r2SCAN+U run on monoclinic O7 Si2 Ti2 (space group No. 12) finished: free energy of adsorption ΔG_ads of OH = -0.29 eV, O₂ evolution overvoltage = 1.40 V, reaction free energy of the OH* → O* step = 0.66 eV
r2SCAN+U run on Dy2FeSbO7 (space group Imma) finished: free energy of adsorption ΔG_ads of OH = 1.99 eV, O₂ evolution overvoltage = 0.93 V, reaction free energy of the OH* → O* step = 2.16 eV, absolute deviation of ΔG_O − ΔG_OH from 1.6 eV = 0.56 eV
r2SCAN+U run on monoclinic O9 Ra2 V3 (space group No. 9) finished: free energy of adsorption ΔG_ads of OH = 0.36 eV, O₂ evolution overvoltage = 1.63 V, reaction free energy of the OH* → O* step = 0.45 eV
r2SCAN+U run on monoclinic Mo2 O8 Ta1 (space group No. 8) finished: free energy of adsorption ΔG_ads of OH = 0.23 eV
r2SCAN run on Ag2ZnSiO4 (space group Pc) finished: free energy of adsorption ΔG_ads of OH = 1.32 eV, O₂ evolution overvoltage = 1.24 V, reaction free energy of the OH* → O* step = 2.47 eV, absolute deviation of ΔG_O − ΔG_OH from 1.6 eV = 0.87 eV
r2SCAN+U run on Li3CrV2O6 (space group C2/m) finished: free energy of adsorption ΔG_ads of OH = -0.10 eV, O₂ evolution overvoltage = 1.73 V, reaction free energy of the OH* → O* step = 0.12 eV, absolute deviation of ΔG_O − ΔG_OH from 1.6 eV = 1.48 eV
r2SCAN+U run on triclinic Fe3 Li5 Mn2 O10 (space group No. 2) finished: free energy of adsorption ΔG_ads of OH = 1.08 eV, O₂ evolution overvoltage = 0.74 V, reaction free energy of the OH* → O* step = 1.97 eV
r2SCAN+U run on monoclinic Ba1 O9 V4 (space group No. 13) finished: free energy of adsorption ΔG_ads of OH = -0.29 eV, O₂ evolution overvoltage = 1.39 V, reaction free energy of the OH* → O* step = 0.62 eV, absolute deviation of ΔG_O − ΔG_OH from 1.6 eV = 0.98 eV